We ran PBE on the (010) surface plane of orthorhombic InHf in Pnma, no. 62 (6.1 Å thick film) and found that its electronic DOS in a window of about ±0.2 eV centered on the Fermi energy is 1.109 states/eV per atom.
When a neutral Hf vacancy in Hf3ZrN4 in Pm-3m (32-atom cell, from the pure elements) is calculated with PBEsol (remark: doubtful), the ΔEf is 2.64 eV.
When Sn substituting for Ti (site 2 of 3) in HfTi3O8 in P2 (1 in 6) is calculated with r2SCAN, the computed maximum gap around the Fermi energy is 3.214 eV and the computed HOMO-LUMO gap is 3.214 eV.
We ran Stillinger-Weber (force field) on ZnHg3Te4 in P-43m and found that its highest zone-center phonon frequency of the computed cell is 247.9 1/cm and its mixing energy relative to HgTe and ZnTe in the F-43m structure is 5.439 meV per atom.
We ran optB86b-vdW on a neutral missing Co atom (site 2 of 3) in cubic Al9Co7 in Pm-3m, no. 221 (Co-rich environment, 32 atoms per supercell) (remark: doubtful: it includes the strain energy of another functional's geometry) and found that its ΔEf is 1.33 eV.
We ran r²SCAN+rVV10 on the (11-20) surface plane of Y2C electride in R-3m, no. 166 (7.1 Å thick film) (remark: doubtful: it includes the strain energy of another functional's geometry) and found that its γ_surf is 1.48 J/m^2.
We ran PBE0@PBE on a sheet of 4H-SnS2 in P63mc (1 layer) and found that its computed lowest direct bandgap is 3.394 eV. When bulk SnS2 (CdI2 type, P-3m1) is measured, the smallest direct gap is 2.88 eV (single crystal, forbidden direct transitions, optical absorption).
When a neutral Sn interstitial in SnGe in F-43m (32-atom cell, Sn-rich) is calculated with r2SCAN, the ΔEf is 3.72 eV.